First-principles data

ZnSe (F-43m), slip by 1/2[1-10] on (111), in the shuffle set, with 10×10²⁰ free electrons per cm³
functional: LDA on r2SCAN geometries
remark: not checked against measurements
unstable stacking fault energy γ_usf with in-plane relaxation also allowed: 546 mJ/m²

Ti (P63/mmc), slip by 1/3[-1-123] on (11-22)
functional: PBEsol on r2SCAN geometries
remark: not checked against measurements
γ_us (normal relaxation only): 1147 mJ/m²